Compound	Symmetry	System	Functional	Result
InAlN2	P3m1	-2% biaxial strain parallel to (11-20)	PBEsol	energy relative to the unstrained cell 10.16 meV/atom; mean in-plane stress, positive in tension -6.138 GPa
Sn3SiGe4	R3	+2% biaxial strain parallel to (0001)	GFN1-xTB (tight binding)	energy relative to the unstrained cell 3.499 meV/atom; mean in-plane stress, positive in tension 1.145 GPa
Sc3AlGaN5	Imm2	+1.5% biaxial strain parallel to (010)	PBE	energy relative to the unstrained cell 5.769 meV/atom; mean in-plane stress, positive in tension 5.620 GPa
AgInAsCl	P3m1	-2% biaxial strain in the (0001) plane	r2SCAN+rVV10	energy relative to the unstrained cell 5.975 meV/atom; mean in-plane stress, positive in tension -1.746 GPa
MgZn6O7	R3m	(0001) biaxial strain, ε∥ = +3%, ε⊥ = 0	rigid-ion Morse (force field)	energy relative to the unstrained cell 20.57 meV/atom; mean in-plane stress, positive in tension 8.717 GPa
In3BAs4	Pm	uniaxial strain ∥ [010]: +3%	PET-OMat-S (machine-learned potential)	energy relative to the unstrained cell 4.366 meV/atom; uniaxial stress, positive in tension 1.865 GPa
MgHgZnS3	P3m1	-0.8% biaxial strain in the (0001) plane	PBEsol	energy relative to the unstrained cell 1.012 meV/atom; mean in-plane stress, positive in tension -0.835 GPa
GaAlN2	R-3m	-2% biaxial strain in the (0001) plane	PET-MAD-S 1.6 (machine-learned potential)	energy relative to the unstrained cell 15.44 meV/atom; mean in-plane stress, positive in tension -14.57 GPa